## Be2AlGaSi2N6 (space group P1, no. 1)
LDA results
energy of mixing from BeAlSiN3 and BeGaSiN3 in the Cc structure: 1.500 meV/atom

## La4HfAs5 (space group I4)
PET-OMat-S (machine-learned potential) results
bulk modulus: 66 GPa

## SC16 GaAs, In-on-Ga substitution ($\mathrm{In_{Ga}}$), 1/16 substitution
r2SCAN results
lattice constant a: 6.994 Å
mean distance from the doped site to its 4 nearest neighbours: 2.637 Å
change in volume per atom: 1.394 %

## orthorhombic NaC (space group Immm), Mg-on-Na substitution ($\mathrm{Mg_{Na}}$), 1/16 substitution
MACE-MPA-0 (machine-learned potential) results
substitution energy: -0.8 eV